Simulation summary

MnAlF5 (Cmcm), Si replacing Al, 1 in 6 | r2SCAN+rVV10 | substitution energy E_sub 5.05 eV
ordered In0.375Ga0.25Al0.375As (Cm), B replacing Al (site 1 of 3), 1 in 9 | r2SCAN+D3(BJ) | substitution energy E_sub 2.01 eV
ordered In0.4Ga0.6P0.4Sb0.6 (Cm), Sn replacing In (next to 2 P and 2 Sb), 1 in 6 | DFT (PBEsol) (remark: doubtful) | substitution energy E_sub 0.55 eV
hexagonal tantalum diboride, Se replacing B, 1 in 16 | r2SCAN meta-GGA | substitution energy E_sub 8.05 eV
In4Ga3P3Sb4 (P1), Al replacing In (site 2 of 4), 1 in 8 | vdW-DF2 (remark: doubtful: it includes the strain energy of another functional's geometry) | substitution energy E_sub -0.68 eV
VSe (Cmcm), Au substituting for V, 1 in 16 | r2SCAN meta-GGA | substitution energy E_sub 2.93 eV
MgV2O4 (P3m1), Ti replacing vanadium (site 6 of 6), 1 in 12 | DFT (PBEsol) | substitution energy E_sub -1.83 eV
ordered Cd0.5Zn0.5Se0.25Te0.75 (C2), I replacing Te (site 1 of 2), 1 in 12 | r2SCAN meta-GGA | substitution energy E_sub 1.13 eV
Sr4TiCoO8 (Cmmm), N replacing O (next to 1 Co), 1 in 16 | r2SCAN+rVV10 (remark: doubtful: it includes the strain energy of another functional's geometry) | substitution energy E_sub 4.22 eV
Ba3La4O9 (R3), P replacing O (site 3 of 3), 1 in 18 | SevenNet-0 (machine-learned potential) | substitution energy E_sub 4.83 eV
inverse trirutile WV2O6, Ir replacing vanadium, 1 in 8 | DFT (PBEsol) | substitution energy E_sub 4.45 eV
TiNb2WC2 (Pm), Si substituting for C (next to 5 Nb and 1 Ti), 1 in 8 | DFT (PBEsol) | substitution energy E_sub 3.27 eV